## HfTi4Se8Te2 (P-3m1), Al substituting for Ti (site 1 of 2), 1 in 12
r2SCAN+rVV10 results
DOS within ~0.4 eV of E_F: 0.322 states/eV per atom